crystal, space group, case, functional, remark, result
ordered Ge0.5Si0.5(001) surface, P21, -, r2SCAN meta-GGA, -, γ_surf 1.2 J/m2
Ga2AlAs3 (gallium aluminum arsenide), Cmc21, (100) face, r2SCAN meta-GGA, -, γ_surf 0.6 J/m2
nickel selenate, Cmcm, -, r2SCAN+U, -, modulus of elasticity in shear 49 GPa; Young's modulus 124 GPa
SiO(O2), C2/c, -, HSE06 hybrid DFT, -, computed band gap 6.2 eV
BiAgPdMgNaSb, R3m, -, r2SCAN+rVV10, -, "spectral width of the transparent region above the lowest plasmon frequency 0.00 eV; width of the photon-energy range with indefinite permittivity 0.00 eV; CIE 1976 a,b chroma 43; color coordinate L* 54; color coordinate a* 42; color coordinate b* -4"
InHgPSe, R3m, -, HSE06 hybrid DFT, -, computed minimum direct energy gap 0.64 eV
Zr2Ag5B2, P-3m1, -, r2SCAN meta-GGA, -, bulk modulus K 110 GPa
rock-salt GeSe, Fm-3m, (111) surface, r2SCAN meta-GGA, perhaps lowered by a distortion, γ_surf 0.2 J/m2
ZnGa2SnN4 (zinc gallium tin nitride), P-42m, "temperature: 300, grain: 20", "Boltzmann equation in PET-MAD, on a structure that the potential relaxed and DFT didn't", -, mean LTC in 20 nm grains at 300 K from Boltzmann transport calculations using a machine-learned force field 11.05 W/m-K
Zn4Sn3O10, P-421m, -, r2SCAN meta-GGA, -, bulk modulus K 162 GPa
AuSn2, P-3m1, -, r2SCAN+rVV10, -, magnetic moment 0.0 μB per atom
Sc4Ru5In, R-3m, -, r2SCAN meta-GGA, -, bulk modulus K 158 GPa
GeSiSe3, C2/m, -, r2SCAN+rVV10, -, modulus of elasticity in shear 16 GPa; Young's modulus 40 GPa
AgScV2Te4 (silver scandium vanadium telluride), R3m, -, HSE06 hybrid DFT, -, computed minimum direct energy gap 1.41 eV
orthorhombic perovskite sodium manganese trifluoride, -, -, r2SCAN+U, -, modulus of elasticity in shear 29 GPa; Young's modulus 75 GPa
Ti3MoC4 (titanium molybdenum carbide), Cmmm, -, r2SCAN meta-GGA, -, bulk modulus K 288 GPa
ZnAs, Pbca, (001) surface, r2SCAN+rVV10, -, γ_surf 0.7 J/m2
HfTaW2B6 (hafnium tantalum tungsten boride), Amm2, -, "a learned potential, harmonic, on a structure that the potential relaxed and DFT didn't", -, "minimum optical mode frequency at Γ from a machine-learning force field (MLFF, imaginary modes negative) 123 cm-1; MLIP highest zone-center phonon frequency without the non-analytical correction 807 cm-1; lowest cell-doubling zone-boundary phonon frequency (MLIP, imaginary modes shown as negative) -23 cm-1; largest imaginary phonon frequency from a machine-learning potential (given as negative, 0 if none) -23 cm-1; phonon ω_max (MLIP) 813 cm-1"
Ca3Sb2, Pnma, -, r2SCAN meta-GGA, -, bulk modulus K 38 GPa
Na3W2O7 (sodium tungsten oxide), P42/mnm, (001) face, r2SCAN+rVV10, -, work function φ 2.3 eV
KSrCu2Sb2 (potassium strontium copper antimonide), P-3m1, (10-13) face, r2SCAN+rVV10, -, γ_surf 0.7 J/m2
ordered Mg0.75Hg0.25S, P-43m, -, HSE06 hybrid DFT, -, computed band gap 3.0 eV
LaAgTi2O6 (lanthanum silver titanium oxide), R32, -, "Meep, on r2SCAN with the gap of HSE06", -, flat-lens zone efficiency at λ = 532 nm 61 %
Cs2VSe3 (cesium vanadium selenide), C2/m, -, r2SCAN meta-GGA, -, mass density 4.03 g/cm³; signed distance to the hull of all other phases (positive above) 4 meV atom⁻¹; E_coh per atom 3.56 eV atom⁻¹
MgPdO2 (magnesium palladium oxide), P42/mmc, "temperature: 300, grain: 20", "Boltzmann equation in PET-MAD, on a structure that the potential relaxed and DFT didn't", -, "direction-averaged lattice thermal conductivity at 300 K from the phonon BTE with a machine-learning interatomic potential 49.67 W/m-K; κph at 300 K along the most thermally conductive direction, from the BTE using a machine learning potential (MLP) 60.69 W/m-K; Boltzmann-transport lattice thermal conductivity κl along the poorest-conducting direction at 300 K from a machine-learned force field 27.62 W/m-K; ratio of κL along the most conductive direction to that along the least conductive at 300 K (Boltzmann transport, ML interatomic potential) 2.20; directionally averaged lattice thermal conductivity κL of the isotopically pure crystal at 300 K from the phonon BTE with an ML potential 54.13 W/m-K; average fractional linewidth Γ/ω at T = 300 K from the phonon BTE with an ML potential 0.58 %"
SrCdO2 (strontium cadmium oxide), Pnma, -, DD-r2SCANH with spin-orbit coupling, -, computed band gap 2.8 eV
Ba6Y2CoTa3O18, R-3, -, r2SCAN+rVV10, -, magnetic moment 0.0 μB per atom
Zr2P4O13S(100) surface, C2, -, r2SCAN+rVV10, -, γ_surf 1.1 J/m2
V2Os7C (vanadium osmium carbide), P-6m2, -, r2SCAN meta-GGA, -, computed band gap 0.0 eV
GeNbCl5F3, P-1, -, G0W0@r2SCAN, -, computed difference between the direct and fundamental G0W0 band gaps without excitonic effects 0.00 eV
ordered Ta0.5Nb0.5S2, P-6m2, -, vdW-DF-cx, -, mass density 5.85 g/cm³; signed distance to the hull of all other phases (positive above) 10 meV atom⁻¹; electronic density of states at the Fermi level N(EF) 0.84 per eV per atom
Na4Al4Si19 (sodium aluminum silicide), I-43m, -, HSE06 hybrid DFT, -, computed band gap 0.8 eV